r2SCAN gives the recoil ejection of SiCl from the surface of Cl-terminated Si0.5Ge0.5(100)-(2×1) (one Cl per dimer atom) (kick along the outward surface normal applied to SiCl as a unit, 2 Si-Si and 1 Si-Ge surface bonds, Si 2.10 Å beneath the topmost atom, 1.22 nm² supercell, T = 0 K) (remark: Bader's method divides the host's own bonds unreliably) a pre-kick Bader charge of the kicked Si of 0.76 e, a mean Bader charge on the bonded Ge neighbors before the kick of 0.30 e and a mean Bader charge on the bonded Si neighbors before the kick of 0.23 e. r2SCAN predicts that the recoil ejection of SiBr3 from the surface of Br-modified Si(100) (8.5 Br atoms/nm² added to the clean p(2×2) buckled-dimer surface) (SiBr3 with 1 Si-Si bond to the surface given a translational kick straight out along the normal, its Si starting 1.48 Å under the highest atom, in a 1.18 nm² cell at 0 K) (remark: Bader's method divides the host's own bonds unreliably) has a pre-kick Bader charge of the kicked Si of 1.78 e and a mean Bader charge on the bonded Si neighbors before the kick of 0.13 e.